First-principles data

Compound & Space group & System & Functional & Result \\
\hline
Mg$_{2}$TeSe & #123 & - & BLYP+D3(BJ) & energy of mixing from MgSe and MgTe in the Fm-3m structure 56.20 meV/atom \\
CrAs2 & C2/m & +3% uniaxial strain along [001] & PBEsol+DMFT & largest lasting moment of a d shell in the paramagnet 0.389 μB; largest instantaneous moment of a d shell 2.006 μB; mass enhancement of the quasiparticles 1.363 \\
Zn$_{2}$Hg$_{4}$TeSe$_{5}$ & #8 & - & DFT-PBEsol & formation energy -0.32 eV/atom \\
HfNbC2 & P-6m2 & - & DFT-r2SCAN & volume 13.9 Å³/atom \\
AgSnSb & F-43m & +0.75% uniaxial strain along [001] & HISS+SOC & volume 26.2 Å³/atom \\
TiNbWAl & I4/mmm & - & RPA@r²SCAN & energy of mixing from Ti2WAl and Nb2WAl in the P4/mmm structure -24.55 meV/atom \\
HfV3N4 & Pmm2 & - & DFT-r2SCAN & phonon-limited resistivity at 300 K 86.5 μΩ cm \\
ScGa$_{4}$N$_{5}$ & #87 & - & DFT-PBEsol & formation energy -0.52 eV/atom \\